DFT results

N_O defect near the interface between amorphous Al₂O₃ and the amorphous InGaZn₄O₇ beneath it, mixed Al/Ga/Zn coordination (1/1/2), 0.3 Å inside a-Al₂O₃ from interface 1
functional: TASK
remark: one site in one model; the glass itself may hold the carrier; not converged with the cell's size; the same calculation in HSE06 missed its lab check
transition level above valence band of amorphous InGaZn4O7 (+1/-1): 0.32 eV

interstitial C near the interface of amorphous HfO2 on amorphous InGaZn4O7, 1.1 Å into the amorphous InGaZn4O7 from interface 2, bonded to 3 O at charge +4, bonded to 1 In + 2 O at charge 0
functional: TASK
remark: one site in one model; a metastable level in HSE06; the glass itself may hold the carrier; includes a wider rearrangement of the stack; the defect moves or rebonds away from this site; not converged with the cell's size; the same calculation in HSE06 missed its lab check
transition level above valence band of amorphous InGaZn4O7 (+1/0): 1.47 eV